Relaxed structures from a DFT study of an O vacancy near the interface of orthorhombic Hf0.5Zr0.5O2(100) on amorphous Al2O3

They can include metastable forms and reference structures, such as a clean host or a free molecule. Learned potentials proposed many of the starting structures, and made any amorphous part.

A reaction's end (Al54H2Hf25O180Zr25), relaxed in r2SCAN:
286
Lattice="11.3069 0 0 0.0483 11.343 0 0 0 24.4208" pbc="T T T"
O 7.109 3.954 0.019
O 6.194 1.59 0.071
O 1.373 3.406 0.148
O 8.614 6.119 0.144
O 3.614 8.18 0.104
O 7.511 8.702 0.119
O 4.484 10.775 0.091
O 4.692 4.479 0.215
O 10.078 10.082 0.374
O 9.006 2.175 0.51
O 11.123 6.449 0.507
O 1.814 10.983 0.52
Zr 6.427 11.088 0.929
Zr 4.136 6.383 1.046
Zr 1.907 1.65 1.125
Zr 8.864 4.245 1.133
Zr 11.098 8.321 1.223
Hf 5.538 3.033 1.446
Hf 1.068 5.063 1.406
Hf 9.877 0.61 1.54
Hf 7.545 7.207 1.496
Hf 3.252 9.726 1.453
O 3.785 1.813 1.788
O 8.17 10.941 1.962
O 10.648 4.034 2.067
O 1.55 8.583 2.057
O 5.93 6.152 2.218
O 9.44 7.91 2.407
O 0.416 1.124 2.489
O 7.309 3.396 2.545
O 2.793 5.624 2.516
O 5.094 10.195 2.459
O 6.065 1.203 2.688
O 3.868 7.982 2.719
O 1.631 3.38 2.769
O 8.37 5.659 2.783
O 10.584 10.25 2.846
O 0.373 6.391 3.093
O 7.097 8.524 3.105
O 2.647 10.921 3.12
O 9.396 1.743 3.219
O 4.875 3.921 3.208
Zr 4.355 0.622 3.714
Zr 8.809 9.645 3.7
Zr 11.147 2.879 3.775
Zr 2.116 7.413 3.778
Zr 6.592 5.112 3.855
Hf 7.558 1.825 4.064
Hf 3.071 4.064 4.101
Hf 9.88 6.352 4.064
Hf 5.327 8.636 4.078
Hf 0.804 10.886 4.087
O 3.175 2.001 4.617
O 0.945 8.847 4.638
O 7.712 11.096 4.618
O 9.999 4.323 4.655
O 5.433 6.591 4.687
O 0.149 1.263 5.126
O 2.411 5.801 5.12
O 9.215 8.078 5.084
O 4.686 10.369 5.108
O 6.937 3.51 5.178
O 5.804 1.278 5.366
O 1.311 3.531 5.399
O 8.086 5.819 5.375
O 3.549 8.106 5.365
O 10.358 10.357 5.418
O 8.839 2 5.825
O 4.346 4.259 5.837
O 11.126 6.544 5.806
O 6.622 8.827 5.802
O 2.081 11.064 5.832
Zr 1.959 1.772 6.409
Zr 8.743 4.064 6.411
Zr 4.217 6.332 6.394
Zr 11.008 8.615 6.386
Zr 6.515 10.878 6.386
Hf 9.988 0.602 6.716
Hf 5.496 2.842 6.745
Hf 0.955 5.116 6.72
Hf 7.768 7.403 6.711
Hf 3.247 9.677 6.718
O 3.797 1.67 7.3
O 10.582 3.94 7.294
O 6.076 6.259 7.253
O 1.529 8.556 7.285
O 8.328 10.797 7.307
O 0.463 1.087 7.732
O 2.723 5.621 7.711
O 7.265 3.372 7.762
O 9.529 7.934 7.764
O 5.038 10.159 7.77
O 6.162 1.099 8.046
O 8.453 5.651 7.979
O 3.865 7.909 7.966
O 10.679 10.185 8.018
O 1.616 3.355 8.053
O 0.364 6.26 8.448
O 9.403 1.709 8.496
O 4.901 3.942 8.48
O 7.17 8.507 8.469
O 2.702 10.766 8.504
Zr 6.627 5.123 9.011
Zr 2.091 7.357 9.008
Zr 4.412 0.536 9.069
Zr 11.109 2.833 9.063
Zr 8.9 9.697 9.067
Hf 5.345 8.522 9.299
Hf 0.845 10.8 9.299
Hf 7.61 1.795 9.449
Hf 3.101 3.981 9.359
Hf 9.871 6.38 9.359
O 5.33 6.476 9.8
O 3.224 1.946 9.941
O 0.92 8.801 9.914
O 10.07 4.356 9.984
O 7.706 11.058 10.029
O 2.433 5.702 10.245
O 0.234 1.164 10.302
O 7.035 3.549 10.34
O 9.263 8.104 10.418
O 8.052 5.869 10.536
O 4.853 10.237 10.492
O 3.507 8.036 10.64
O 5.761 1.316 10.716
O 1.319 3.457 10.717
O 10.295 10.437 10.655
H 6.625 8.583 10.778
O 8.918 2 11.156
O 4.373 4.216 11.22
O 11.126 6.62 11.167
O 2.2 10.896 11.185
Zr 1.889 1.531 11.538
Zr 4.112 6.255 11.629
Zr 8.635 4.146 11.659
Zr 11.06 8.772 11.669
Zr 6.579 10.79 11.787
Hf 0.825 5.065 11.857
Hf 7.869 7.393 11.974
H 7.747 9.257 12.068
Hf 3.452 9.493 12.101
Hf 5.327 2.7 12.203
Hf 10.026 0.653 12.266
O 5.915 6.925 12.308
O 10.482 4.159 12.629
O 2.363 5.932 12.728
O 3.418 1.976 12.769
O 1.539 8.546 12.787
O 7.085 3.354 12.947
O 0.418 1.686 12.97
O 8.519 10.927 12.977
O 8.335 5.706 13.093
O 5.352 9.638 13.079
O 11.217 10.395 13.085
O 6.025 0.85 13.219
O 9.688 8.124 13.164
O 3.821 7.698 13.424
O 9.439 2.1 13.926
O 1.375 3.915 13.927
Al 5.618 7.805 13.911
O 2.971 10.426 13.902
Al 10.986 3.055 13.956
Al 2.122 7.175 14.047
O 4.414 3.808 14.122
O 7.449 8.011 14.075
Al 8.614 9.475 14.11
Al 2.888 2.927 14.176
Al 1.266 9.94 14.182
Al 7.915 2.831 14.391
O 0.348 6.428 14.479
Al 7.678 5.946 14.744
O 5.88 6.098 14.762
Al 10.221 7.406 14.778
Al 6.398 0.351 14.865
Al 4.179 9.956 15.128
Al 4.469 5.17 15.197
O 1.64 8.463 15.292
O 7.675 10.479 15.321
O 8.022 4.263 15.415
Al 0.979 5.01 15.416
O 2.765 5.836 15.363
O 10.035 9.105 15.421
O 7.018 1.836 15.485
O 5.234 8.548 15.506
O 2.373 2.132 15.553
O 10.792 3.96 15.584
O 0.819 11.005 15.627
O 5 0.012 15.831
O 9.024 6.591 15.801
Al 1.69 0.937 16.511
Al 9.334 4.117 16.619
O 3.213 9.981 16.614
Al 11.026 10.026 16.581
O 4.456 4.898 16.954
Al 6.136 8.185 16.999
Al 2.199 8.653 16.98
Al 8.213 10.328 16.992
Al 7.34 2.027 17.188
O 9.081 2.418 17.215
O 1.179 5.254 17.239
O 6.659 6.491 17.386
O 7.878 8.652 17.373
O 9.819 10.981 17.421
Al 2.939 5.677 17.48
Al 4.346 11.056 17.534
O 0.493 1.431 17.733
Al 8.57 6.914 17.708
O 7.324 0.343 17.779
O 3.099 7.4 17.778
O 0.696 9.193 17.811
O 2.812 0.708 17.872
O 6.437 3.229 17.928
Al 5.964 4.885 17.887
O 5.363 9.459 17.925
O 8.937 5.106 18.025
Al 10.126 1.302 18.116
O 10.339 7.152 18.296
Al 0.236 5.863 18.622
O 5.067 0.318 19.031
Al 1.647 1.113 19.183
O 3.107 5.364 19.305
Al 0.041 8.356 19.317
Al 6.897 0.121 19.491
O 1.224 7.024 19.501
Al 4.993 9.246 19.607
O 10.154 2.101 19.734
O 1.65 2.861 19.748
O 5.867 4.98 19.652
O 7.968 6.852 19.72
O 10.84 4.734 19.776
Al 3.06 7.26 19.768
O 3.214 9.23 19.832
O 4.983 7.506 19.862
Al 9.027 5.149 19.956
O 0.531 11.212 19.982
O 8.711 0.159 20.116
O 9.827 8.932 20.137
Al 3.03 3.898 20.241
O 4.432 2.862 20.308
O 8.113 3.706 20.323
Al 6.3 6.492 20.342
O 6.775 1.653 20.377
Al 0.045 3.189 20.399
Al 6.258 3.405 20.431
O 6.408 10.02 20.359
O 2.764 0.571 20.522
Al 4.447 1.111 20.463
Al 8.57 1.971 20.644
Al 10.237 10.625 20.662
Al 2.051 10.266 20.75
O 0.826 8.958 20.975
Al 8.9 7.722 21.138
O 9.308 6.011 21.558
O 3.037 7.18 21.802
O 2.493 4.3 21.933
O 5.007 0.315 21.977
O 7.739 8.727 22.047
O 0.184 2.741 22.106
O 6.411 6.275 22.076
Al 6.327 10.305 22.106
O 6.186 3.547 22.253
O 8.709 2.073 22.414
O 0.459 6.362 22.433
Al 0.27 8.122 22.406
O 2.781 10.109 22.418
O 10.305 10.581 22.414
Al 2.119 5.909 22.639
O 5.293 8.907 22.56
Al 3.589 8.563 22.8
Al 1.765 2.977 22.899
O 9.866 8 22.899
Al 3.641 0.149 23.11
Al 6.585 7.794 23.117
Al 7.226 2.503 23.339
Al 10.052 6.005 23.284
O 2.722 1.607 23.381
Al 10.166 2.463 23.425
Al 6.041 4.993 23.395
Al 8.85 9.594 23.405
O 7.438 10.883 23.386
O 10.032 4.226 23.762
O 0.82 8.937 23.831
Al 0.255 10.681 23.816
O 11.152 1.097 24.228
O 5.914 6.689 24.331
O 2.411 5.837 24.368

A reaction's end (Al54H2Hf25O180Zr25), relaxed in r2SCAN:
286
Lattice="11.3069 0 0 0.0483 11.343 0 0 0 24.4208" pbc="T T T"
O 7.115 3.947 0.013
O 6.197 1.587 0.074
O 3.617 8.177 0.103
O 7.512 8.697 0.12
O 4.489 10.771 0.091
O 1.382 3.404 0.154
O 4.696 4.471 0.215
O 8.618 6.118 0.151
O 10.076 10.078 0.371
O 9.018 2.175 0.519
O 11.128 6.451 0.514
O 1.817 10.978 0.524
Zr 6.43 11.087 0.936
Zr 4.143 6.38 1.046
Zr 1.91 1.647 1.129
Zr 8.865 4.244 1.137
Zr 11.104 8.325 1.229
Hf 1.073 5.064 1.41
Hf 9.882 0.608 1.543
Hf 5.544 3.033 1.451
Hf 7.553 7.207 1.504
Hf 3.259 9.723 1.455
O 3.787 1.81 1.799
O 1.565 8.568 2.048
O 8.176 10.938 1.966
O 10.652 4.035 2.068
O 5.94 6.145 2.216
O 9.449 7.912 2.418
O 0.419 1.129 2.497
O 7.315 3.396 2.55
O 2.8 5.625 2.518
O 5.1 10.198 2.463
O 6.069 1.205 2.694
O 3.884 7.981 2.715
O 1.636 3.38 2.772
O 8.376 5.66 2.79
O 10.603 10.248 2.834
O 0.38 6.388 3.102
O 7.111 8.523 3.118
O 2.653 10.92 3.126
O 9.397 1.737 3.228
O 4.88 3.918 3.214
Zr 4.354 0.63 3.717
Zr 8.825 9.661 3.709
Zr 11.147 2.888 3.778
Zr 2.13 7.409 3.773
Zr 6.603 5.11 3.862
Hf 7.56 1.832 4.076
Hf 3.075 4.062 4.108
Hf 9.883 6.361 4.072
Hf 5.342 8.635 4.081
Hf 0.808 10.904 4.093
O 3.164 1.996 4.64
O 0.96 8.861 4.621
O 7.703 11.105 4.624
O 9.984 4.321 4.653
O 5.45 6.585 4.685
O 0.151 1.278 5.143
O 2.423 5.802 5.121
O 9.223 8.092 5.096
O 4.695 10.373 5.111
O 6.935 3.519 5.198
O 3.575 8.088 5.346
O 5.781 1.296 5.375
O 1.298 3.551 5.396
O 8.098 5.835 5.392
O 10.35 10.374 5.383
O 8.83 2.007 5.832
O 4.339 4.242 5.844
O 11.12 6.543 5.809
O 6.618 8.832 5.828
O 2.072 11.066 5.865
Zr 1.933 1.799 6.417
Zr 8.76 4.077 6.418
Zr 4.234 6.321 6.396
Zr 11.039 8.633 6.362
Zr 6.498 10.905 6.398
Hf 9.973 0.602 6.724
Hf 0.975 5.143 6.729
Hf 7.773 7.422 6.724
Hf 3.264 9.649 6.691
Hf 5.505 2.84 6.783
O 6.098 6.281 7.243
O 1.564 8.434 7.206
O 10.601 3.958 7.295
O 8.341 10.753 7.309
O 3.756 1.676 7.372
O 2.738 5.66 7.716
O 0.433 1.121 7.753
O 7.27 3.405 7.776
O 9.56 7.94 7.776
O 5.054 10.175 7.786
O 1.674 3.386 8.039
O 8.463 5.675 8
O 3.923 7.917 7.96
O 10.769 10.192 7.955
O 6.155 1.115 8.06
O 9.385 1.726 8.489
O 4.916 4.051 8.45
O 0.374 6.24 8.479
O 2.691 10.502 8.507
O 7.188 8.501 8.557
Zr 11.151 2.827 9.047
Zr 6.627 5.201 9.022
Zr 2.092 7.418 8.998
Zr 9.056 9.619 9.002
Zr 4.096 0.536 9.106
H 6.924 10.947 9.224
Hf 5.312 8.573 9.303
Hf 7.574 1.917 9.403
Hf 3.14 4.077 9.367
Hf 9.896 6.325 9.394
Hf 0.896 10.934 9.373
O 5.376 6.581 9.817
O 0.901 8.807 9.905
O 7.649 11.019 9.867
O 10.035 4.316 9.983
O 3.669 2.228 10.259
O 6.972 3.612 10.327
O 2.458 5.77 10.253
O 0.005 1.231 10.461
O 9.279 8.088 10.451
O 4.875 10.254 10.537
O 1.339 3.499 10.641
O 8.061 5.867 10.585
O 3.494 8.107 10.626
O 10.29 10.42 10.584
O 5.931 1.272 10.792
H 6.905 8.954 11.125
O 8.778 1.973 11.165
O 11.121 6.594 11.2
O 2.142 10.869 11.241
O 4.432 4.403 11.268
Zr 1.926 1.598 11.377
Zr 11.082 8.764 11.648
Zr 8.585 4.105 11.68
Zr 4.097 6.356 11.653
Hf 0.826 5.045 11.886
Zr 6.53 10.905 11.856
Hf 7.942 7.388 12.013
Hf 5.212 2.725 12.094
Hf 3.405 9.547 12.129
Hf 10.075 0.678 12.154
O 5.934 7.047 12.265
O 10.452 4.133 12.62
O 2.34 5.972 12.737
O 8.452 10.672 12.673
O 3.413 1.928 12.793
O 1.513 8.551 12.806
O 0.406 1.657 12.95
O 7.009 3.4 12.929
O 8.311 5.719 13.127
O 11.115 10.372 13.103
O 9.707 8.088 13.154
O 5.249 9.798 13.191
O 6.103 0.934 13.299
O 3.825 7.73 13.448
O 7.422 8.291 13.85
O 9.372 2.043 13.857
Al 10.959 2.994 13.924
O 1.355 3.91 13.881
Al 5.648 7.869 13.884
O 2.9 10.444 13.928
O 4.363 3.826 14.109
Al 2.096 7.184 14.07
Al 8.711 9.544 14.082
Al 2.863 2.897 14.164
Al 1.209 9.956 14.19
Al 7.83 2.751 14.334
O 0.315 6.39 14.497
O 5.911 6.118 14.726
Al 7.664 5.772 14.774
Al 10.196 7.381 14.773
Al 6.398 0.363 14.92
Al 4.206 9.963 15.061
Al 4.463 5.19 15.165
O 1.572 8.459 15.302
O 7.804 10.591 15.271
O 8.052 4.16 15.414
Al 0.965 4.961 15.401
O 2.754 5.849 15.363
O 10.043 9.086 15.42
O 6.975 1.858 15.544
O 5.287 8.556 15.499
O 2.31 2.197 15.588
O 10.79 3.882 15.569
O 0.784 11.017 15.638
O 8.922 6.621 15.746
O 5.053 11.337 15.852
Al 1.652 0.957 16.512
Al 9.356 4.006 16.636
O 3.234 9.938 16.567
Al 11.034 9.998 16.597
O 4.46 4.901 16.925
Al 6.125 8.166 17.008
Al 2.201 8.642 16.965
Al 8.229 10.319 16.97
Al 7.324 2.011 17.231
O 1.166 5.224 17.221
O 9.073 2.352 17.281
O 7.863 8.646 17.338
O 6.652 6.466 17.395
Al 2.927 5.663 17.452
O 9.826 10.929 17.456
Al 4.326 11.012 17.525
Al 8.559 6.894 17.677
O 7.306 0.306 17.767
O 0.468 1.422 17.758
O 3.09 7.383 17.771
O 0.715 9.187 17.825
O 2.785 0.664 17.856
Al 5.936 4.872 17.902
O 5.348 9.429 17.936
O 6.431 3.22 17.984
O 8.967 5.084 17.983
Al 10.114 1.234 18.196
O 10.333 7.152 18.253
Al 0.219 5.85 18.593
O 5.054 0.295 19.024
Al 1.639 1.099 19.18
O 3.106 5.347 19.283
Al 0.039 8.339 19.309
Al 6.891 0.1 19.48
O 1.211 7 19.49
Al 4.989 9.232 19.618
O 5.844 4.973 19.665
O 7.974 6.824 19.709
O 10.17 2.1 19.779
O 1.655 2.85 19.752
O 10.837 4.731 19.767
Al 3.054 7.242 19.752
O 3.209 9.213 19.832
Al 9.029 5.137 19.949
O 4.982 7.492 19.867
O 0.522 11.196 19.98
O 8.736 0.159 20.064
O 9.823 8.909 20.132
Al 3.036 3.888 20.233
O 4.432 2.841 20.298
O 8.109 3.698 20.309
Al 6.302 6.48 20.344
O 6.785 1.629 20.374
Al 0.059 3.197 20.411
Al 6.256 3.386 20.409
O 6.41 10.009 20.363
O 2.755 0.555 20.516
Al 4.436 1.091 20.455
Al 8.576 1.967 20.648
Al 2.046 10.249 20.747
Al 10.237 10.601 20.659
O 0.82 8.943 20.972
Al 8.902 7.704 21.141
O 9.31 5.995 21.558
O 3.034 7.172 21.799
O 2.504 4.294 21.93
O 5 0.306 21.973
O 7.742 8.714 22.046
O 0.194 2.751 22.119
O 6.421 6.269 22.077
Al 6.32 10.301 22.11
O 6.185 3.538 22.241
O 8.708 2.067 22.419
O 0.462 6.348 22.437
Al 0.273 8.108 22.407
O 2.779 10.1 22.416
O 10.294 10.573 22.41
Al 2.124 5.9 22.64
O 5.292 8.898 22.557
Al 3.587 8.553 22.797
Al 1.776 2.976 22.905
O 9.867 7.988 22.895
Al 3.638 0.14 23.111
Al 6.587 7.787 23.118
Al 7.218 2.499 23.33
Al 10.053 5.999 23.287
O 2.726 1.602 23.384
Al 10.169 2.462 23.429
Al 6.043 4.985 23.39
Al 8.849 9.587 23.404
O 7.435 10.876 23.384
O 10.034 4.224 23.768
O 0.817 8.934 23.827
Al 0.252 10.676 23.813
O 11.156 1.091 24.226
O 5.915 6.682 24.329
O 2.417 5.832 24.369
